r2SCAN run on Hf₃Ni₄Ge₄ in No. 71 finished: number of electrons in occupied 5d states per Hf atom = 3.2, occupied Hf 5d band centre relative to EF = -3.07 eV, number of electrons in occupied 3d states per Ni atom = 8.9, occupied Ni 3d band centre relative to EF = -2.37 eV, number of electrons in occupied 4s states per Ge atom = 1.3, occupied Ge 4s band centre relative to EF = -9.87 eV
r2SCAN+rVV10 run on Cs₂CaMgSb₂ in No. 115 finished: number of electrons in occupied 5p states per Cs atom = 6.0, centroid of the occupied Cs 5p PDOS (E_VBM = 0) = -9.21 eV, number of electrons in occupied 5s states per Sb atom = 1.8, centroid of the occupied Sb 5s PDOS (E_VBM = 0) = -7.66 eV, number of electrons in occupied 5p states per Sb atom = 4.9, centroid of the occupied Sb 5p PDOS (E_VBM = 0) = -0.77 eV